First-principles data

At the GGA-PBEsol level, Al8 Cu3 Ru1 in Pm3̄m, #221 shows an electronic density of states near the Fermi level (within about 0.4 eV) of 0.416 states/eV per atom.

According to WC, Al2 C1 Sc4 Si1 Zr2 in I4/mmm, #139 has an electronic density of states near the Fermi level (within about 0.4 eV) of 0.477 states/eV per atom.

At the r2SCAN meta-GGA level, Si_C in hexagonal tungsten monocarbide in P6̄m2, #187 (doped with 12.5% silicon) shows an electronic density of states near the Fermi level (within about 0.4 eV) of 0.183 states/eV per atom.

At the optB88-vdW level, SrRh2O6 in P-31m shows an electronic density of states near the Fermi level (within about 0.4 eV) of 0.757 states/eV per atom, a spin polarization near the Fermi level of 0.89 % and a maximum local spin moment of 0.230 μB.

At the HSE06 hybrid DFT level, Bi1 Ge1 Se2 Y4 in P2/m, #10 shows an electronic density of states near the Fermi level (within about 0.4 eV) of 0.239 states/eV per atom.

At the HSE06 hybrid DFT level, Ba1 Ga1 Ir1 Sr1 in Cm, #8 shows an electronic density of states near the Fermi level (within about 0.4 eV) of 0.678 states/eV per atom.

According to GGA-PBEsol, Y substituting for Pd in PdSe2 in Pa-3 (1 in 8) has an electronic density of states near the Fermi level (within about 0.4 eV) of 0.575 states/eV per atom.

According to r2SCAN+rVV10, Cr_Fe[0] in Cr2 Fe1 Ga1 N1 in P4/mmm, #123 (30-atom host supercell) (remark: doubtful: the cells may differ in a second way, such as a distortion that only some of them made, so their differences needn't come from the stated change) has an electronic density of states near the Fermi level (within about 0.4 eV) of 0.695 states/eV per atom and a spin polarization near the Fermi level of 2.82 %.